Within LAK on r2SCAN geometries, an O atom (neighbours In at 2.09 Å (which has 5 O), In at 2.12 Å (5 O), In at 2.15 Å (4 O); 2.46 Å from the defect) at an O vacancy (charge 0; the missing O was bonded to 3 In; nearest metals In at 1.7 Å, In at 1.9 Å, In at 2.0 Å, Zn at 3.1 Å and Zn at 3.4 Å) in InGaZnO$_{4}$ in a low-density amorphous state at 4.75 g/cm³ (remark: such values missed their lab check; a learned potential made the glass) is found to have a ¹⁷O quadrupolar coupling constant C_Q of 3.63 MHz and a quadrupole asymmetry parameter η of 0.66. Within B3LYP-D4/C-PCM, the fourth transition state in the aqueous cleavage of the Ge-O bond of Ge(OH)2F-OGe(OH)3 (a cluster model of GeO2) by HF (3 further explicit waters, etchant at 1 mol/L, associative path; at this point: H transfer) is found to have a distance between the central Ge and the leaving O of 1.833 Å and a magnitude of the imaginary wavenumber of 536 cm-1.